We ran r²SCAN-D4//ωB97X-D3(BJ) on the pre-reaction complex for the gas-phase abstraction reaction WOF4 + GeH3 → WOF3 + GeH3F (doublet) (remark: not checked against measurements; strong spin-orbit coupling is left out) and found that its enthalpy at 298 K relative to the separated reactants is -22.1 kJ/mol.

When an H atom (neighbours Ga at 1.66 Å (which has 3 O), Zn at 1.96 Å (4 O), In at 2.43 Å (5 O); nearest O at 2.54 and 2.58 Å) at an O vacancy holding one H (charge +1; as H on metal; the missing O was bonded to 2 In, 1 Ga and 1 Zn; nearest metals Ga at 1.9 Å, Zn at 2.1 Å, In at 2.3 Å, In at 2.7 Å and In at 3.2 Å) in amorphous In-Ga-Zn oxide (In:Ga:Zn = 3:2:1) is calculated with LAK on r²SCAN geometries (remark: such values missed their lab check, which had only other elements; a learned potential made the glass), the quadrupole coupling C_Q of ²H is 0.062 MHz and the field-gradient asymmetry η is 0.31.

We ran RPBE//rev-vdW-DF2 on the reaction CoCp(CO)2(g) + 5/14 (CH3)3CNH2(g) → Co(s) + 15/14 CpH(g) + 5/14 CH3C(CH2)NH2(g) + 2 CO(g) (remark: this method missed its lab check, putting depositions too far uphill) and found that its electronic reaction energy is 2.06 eV, its reaction free energy with each gas at 1 bar (200 °C) is 0.41 eV, its reaction free energy with each gas at 1 bar (300 °C) is 0.10 eV and its reaction free energy with each gas at 1 bar (400 °C) is -0.21 eV.

We ran PW6B95-D3(BJ)//ωB97X-D3(BJ) on GeCl4 + CH3CH2OH → GeCl3OCH2CH3 + HCl (gas-phase protonolysis) (remark: the same calculation in ωB97M-V missed its lab check on activation energies) and found that its activation enthalpy at 298 K (from separated reactants, singlet path) is 63.4 kJ/mol.

When a Hf dopant on an Al site in wurtzite aluminum nitride (space group P6_3mc) (charge 0, spin 1/2, about Cs symmetry, nucleus: Al with 4 N at 1.90 to 1.92 Å, 2.98 Å from the atom with the most spin, mean of 2 alike) is calculated with PBEsol on HSE06 geometries, the quadrupole coupling eQVzz/h of ²⁷Al is -1.78 MHz and the net spin on the atom (in its Voronoi cell) is 0.104 electrons.

We ran DFT-HSE06 on a Si dopant on a La site adjacent to a vacancy on the La sublattice in hexagonal lanthanum oxide (charge -1, spin 1/2, about C1 symmetry, nucleus: La with 7 O at 2.37 to 3.04 Å, 3.04 Å from the atom with the most spin) (remark: this charge is never the stable one; the isotropic part lacks core polarization) and found that its principal ¹³⁹La hyperfine value (smallest in size) is -2.19 MHz, its principal ¹³⁹La hyperfine value (middle in size) is -2.30 MHz and its principal ¹³⁹La hyperfine value (largest in size) is 2.67 MHz.

When the band of the Si-O stretch of OH bonded to Si (mixed with the motion of the slab's own bonds; the higher in wavenumber of 2 such; one mode per cell) at the reacting site before the step Al-O-H* + HfCl4 → Al-O-HfCl3* + HCl (earlier: AlMe3 monomer binds at O-H and loses Me as CH4, then H2O replaces the grafted group's Me with OH, releasing CH4 (twice)) on α-cristobalite SiO2(101) with 4.9 single silanols per nm² (1.6 nm² cell) is calculated with DFT-PBEsol (remark: such values missed their lab check in r2SCAN+rVV10), the harmonic wavenumber is 972 cm-1.

We ran LDA + Kubo-Greenwood on PBEsol geometries on randomly distributed O interstitials in cobalt monosilicide (CoSi) (space group P2_13) (3.1 per 100 lattice sites, begun with parallel moments, atoms at rest, averaged over directions, two spin channels in parallel) (remark: not checked against measurements; spin mixing could raise it; unreliable and perhaps mostly an artifact, as the method gives even the perfect crystal a sizable resistivity; the host has few or slow carriers, so it may be off severalfold) and found that its residual resistivity is 502 μΩ cm and its residual resistivity per defect concentration is 160 μΩ cm per % of sites.

We ran optB88-vdW//rev-vdW-DF2 on the reaction SiH4* → SiH3* + H* on Rh(211) precovered with 5.6 Cl per nm² (1.07 nm² cell) (remark: the same calculation in rev-vdW-DF2 missed its lab check on clean surfaces' barriers; any barrier to entering the layer is left out; no saddle, as the path falls straight to the products; the top lies below the separated reactants or products) and found that its energy of the proposed path's top relative to the gas-phase reactant is -0.28 eV.

When an Al vacancy near the interface of a Si3N4 layer on the polar faces of Al0.25Ga0.75N (1.4 Å into the Al0.25Ga0.75N from interface 2, the N face, (000-1), of Al0.25Ga0.75N against Si3N4, at a site bonded to 4 N) is calculated with DFT-HSE06 (remark: one site in one model; a metastable level; includes a wider rearrangement of the stack; this method missed its lab check), the transition level above valence band of Al0.25Ga0.75N (+3/+2) is 1.35 eV, the transition level below conduction band of Al0.25Ga0.75N (+3/+2) is 2.37 eV, the transition level above valence band of amorphous Si3N4 (+3/+2) is 0.88 eV, the transition level below conduction band of amorphous Si3N4 (+3/+2) is 3.57 eV, the transition level above valence band of Al0.25Ga0.75N (+2/+1) is 1.23 eV and the transition level below conduction band of Al0.25Ga0.75N (+2/+1) is 2.49 eV.

When a Mg dopant on a B site adjacent to a Mg dopant on a B site in h-boron nitride (space group P6_3/mmc) (at the measured lattice, charge 0) is calculated with DFT-r2SCAN (remark: such values missed their lab check, which had only other elements), the initial-state B 1s binding-energy shift from the perfect crystal (one atom 2.3 Å from the defect's centre) is -1.51 eV, the initial-state B 1s binding-energy shift from the perfect crystal (one atom 2.4 Å from the defect's centre) is -0.41 eV, the initial-state B 1s binding-energy shift from the perfect crystal (one atom 3.2 Å from the defect's centre) is -0.71 eV, the initial-state B 1s binding-energy shift from the perfect crystal (one atom 3.4 Å from the defect's centre) is -1.08 eV, the initial-state B 1s binding-energy shift from the perfect crystal (one atom 3.5 Å from the defect's centre) is -0.65 eV and the initial-state B 1s binding-energy shift from the perfect crystal (one atom 3.6 Å from the defect's centre) is 0.74 eV.

When platinum silicide (PtSi) (space group Pnma) (MnP-type structure, axes b < a < c, in shear on (101) along [010], other stresses relaxed) is calculated with RPBE (remark: in r2SCAN the structure is unstable, or nearly so, even before it's strained), the true shear stress (at 17.5% shear strain) is 5.57 GPa and the true shear stress (at 21% shear strain) is 3.22 GPa.